{"formula": "bcc Au(311) slab", "case": "slab thickness = 6.4 Å", "xc": "HSE06", "density of states within about 0.2 eV of the Fermi level [states/eV per atom]": 0.249}
{"formula": "PdCu3", "case": "(100) film, about 7 Å thick, with Cd for the outermost Cu", "xc": "LDA", "density of states within about 0.2 eV of the Fermi level [states/eV per atom]": 0.421}
{"formula": "Nb2Au", "case": "(100) film, about 8 Å thick", "xc": "AM05", "remark": "doubtful: the average over energy may be far from the value at the Fermi level itself, and can even change the other way", "density of states within about 0.2 eV of the Fermi level [states/eV per atom]": 0.764}
{"formula": "La6C2N(010) slab", "sg": "#12", "case": "slab thickness = 5.5 Å", "xc": "PBEsol", "density of states within about 0.2 eV of the Fermi level [states/eV per atom]": 1.177}